Computed values

According to hybrid DFT (HSE06), a Si dangling bond (backed by three Si, a centre of the Pb family) near the interface of SiO2 on (110) silicon (0.8 Å from interface 2 on the Si side) (remark: one site in one model; this method failed its lab check) has a transition level above valence band of Si (+1/0) of 0.16 eV, a transition level below conduction band of Si (+1/0) of 0.96 eV, a transition level above valence band of amorphous SiO2 (+1/0) of 3.76 eV and a transition level below conduction band of amorphous SiO2 (+1/0) of 3.71 eV. According to hybrid DFT (HSE06), oxygen vacancy near the HfSiO4/Si(001) interface (5.7 Å into amorphous HfSiO4 from interface 2, the lower (001) face of Si against HfSiO4, site bonded to 2 Si) (remark: one site in one model; one charge is only metastable; not converged with the cell's size; a lower structure may be missing; this method missed its lab check) has a transition level above valence band of Si (+2/0) of -0.12 eV, a transition level below conduction band of Si (+2/0) of 1.25 eV, a transition level above valence band of amorphous HfSiO4 (+2/0) of 3.07 eV and a transition level below conduction band of amorphous HfSiO4 (+2/0) of 2.83 eV.